Computed values

Ge26As5Te44Se25 glass (at.%) | r2SCAN+rVV10 (remark: a learned potential made the glass; its conductivities tend to be high) | minimum thermal conductivity at room temperature (Cahill-Pohl model) 0.26 W/mK | Cahill–Pohl κ_min in the high-temperature limit 0.26 W/mK | longitudinal sound speed c_L 2.26 km s⁻¹ | transverse sound velocity 1.26 km s⁻¹
As5Te45Se50 glass (at.%) | r2SCAN+rVV10 (remark: a learned potential made the glass; its conductivities tend to be high) | minimum thermal conductivity at room temperature (Cahill-Pohl model) 0.23 W/mK | Cahill–Pohl κ_min in the high-temperature limit 0.23 W/mK | longitudinal sound speed c_L 2.10 km s⁻¹ | transverse sound velocity 1.11 km s⁻¹
amorphous Sb40Ge25Te35 | r2SCAN+rVV10 (remark: a learned potential made the glass; its conductivities tend to be high) | minimum thermal conductivity at room temperature (Cahill-Pohl model) 0.29 W/mK | Cahill–Pohl κ_min in the high-temperature limit 0.29 W/mK | longitudinal sound speed c_L 2.52 km s⁻¹ | transverse sound velocity 1.40 km s⁻¹
amorphous Zr87Ti13 oxide | r2SCAN+rVV10 (remark: a learned potential made the glass) | minimum thermal conductivity at room temperature (Cahill-Pohl model) 1.1 W/mK | Cahill–Pohl κ_min in the high-temperature limit 1.3 W/mK | longitudinal sound speed c_L 6.20 km s⁻¹ | transverse sound velocity 3.17 km s⁻¹
Al0.65Si0.35O1.117N0.372 glass | r2SCAN+rVV10 (remark: a learned potential made the glass) | minimum thermal conductivity at room temperature (Cahill-Pohl model) 1.4 W/mK | Cahill–Pohl κ_min in the high-temperature limit 1.9 W/mK | longitudinal sound speed c_L 8.15 km s⁻¹ | transverse sound velocity 4.54 km s⁻¹
(HfO2)0.75(La2O3)0.25 glass | r2SCAN+rVV10 (remark: a learned potential made the glass) | minimum thermal conductivity at room temperature (Cahill-Pohl model) 0.80 W/mK | Cahill–Pohl κ_min in the high-temperature limit 0.86 W/mK | longitudinal sound speed c_L 4.49 km s⁻¹ | transverse sound velocity 2.32 km s⁻¹
P5Te52Se43 glass (at.%) | r2SCAN+rVV10 (remark: a learned potential made the glass; its conductivities tend to be high) | minimum thermal conductivity at room temperature (Cahill-Pohl model) 0.23 W/mK | Cahill–Pohl κ_min in the high-temperature limit 0.24 W/mK | longitudinal sound speed c_L 2.14 km s⁻¹ | transverse sound velocity 1.13 km s⁻¹
Sb10Se90 glass (at.%) | r2SCAN+rVV10 (remark: a learned potential made the glass; its conductivities tend to be high) | minimum thermal conductivity at room temperature (Cahill-Pohl model) 0.23 W/mK | Cahill–Pohl κ_min in the high-temperature limit 0.23 W/mK | longitudinal sound speed c_L 2.00 km s⁻¹ | transverse sound velocity 1.07 km s⁻¹
(La2O3)0.362(HfO2)0.462(Al2O3)0.177 glass | r2SCAN+rVV10 (remark: a learned potential made the glass) | minimum thermal conductivity at room temperature (Cahill-Pohl model) 0.81 W/mK | Cahill–Pohl κ_min in the high-temperature limit 0.89 W/mK | longitudinal sound speed c_L 4.67 km s⁻¹ | transverse sound velocity 2.38 km s⁻¹
Ge5Sb26Te69 glass (at.%) | r2SCAN+rVV10 (remark: a learned potential made the glass; its conductivities tend to be high) | minimum thermal conductivity at room temperature (Cahill-Pohl model) 0.24 W/mK | Cahill–Pohl κ_min in the high-temperature limit 0.25 W/mK | longitudinal sound speed c_L 2.30 km s⁻¹ | transverse sound velocity 1.22 km s⁻¹
amorphous Zn57In43 oxide | r2SCAN+rVV10 (remark: a learned potential made the glass) | minimum thermal conductivity at room temperature (Cahill-Pohl model) 0.91 W/mK | Cahill–Pohl κ_min in the high-temperature limit 1.0 W/mK | longitudinal sound speed c_L 5.04 km s⁻¹ | transverse sound velocity 2.46 km s⁻¹
amorphous Sb36As14Se50 | r2SCAN+rVV10 (remark: a learned potential made the glass; its conductivities tend to be high) | minimum thermal conductivity at room temperature (Cahill-Pohl model) 0.26 W/mK | Cahill–Pohl κ_min in the high-temperature limit 0.27 W/mK | longitudinal sound speed c_L 2.24 km s⁻¹ | transverse sound velocity 1.20 km s⁻¹